Within evGW0@r²SCAN, HgZn5Se2Te4 (P3m1) is found to have a calculated energy gap of 0.90 eV. Within HISS+SOC, SrAuBi (R3m) (remark: doubtful: it includes the strain energy of another functional's geometry) is found to have an energy relative to the P-6m2 phase of 8.37 meV/atom.